Calculated properties

Task: estimate the DFT-HSE06 result for a Pd-for-Hf substitution in m-hafnium oxide (charge +2, spin 1, about C1 symmetry, nucleus: Hf with 7 O at 2.02 to 2.29 Å, 2.29 Å from the atom with the most spin).
Answer: N↑ − N↓ in the atom's Voronoi cell -0.020 electrons, s-projected spin magnetization within the atom's PAW sphere -0.001 electrons, spin-up minus spin-down p occupation in the atom's PAW sphere -0.001 electrons and atomic d spin population ρd (PAW sphere) -0.019 electrons

Task: estimate the r2SCAN on HSE06 geometries result for a Mg-for-Si substitution paired with an Al-for-Si substitution in 4H-silicon carbide (space group P6₃mc) (4H polytype, charge 0, spin 3/2, on the hexagonal site of Si and the quasi-cubic site of Si, about Cs symmetry, nucleus: C with 2 Si at 1.83 Å, 1 Al at 1.96 Å and 1 Mg at 2.10 Å, with the most spin).
Answer: N↑ − N↓ in the atom's Voronoi cell 0.537 electrons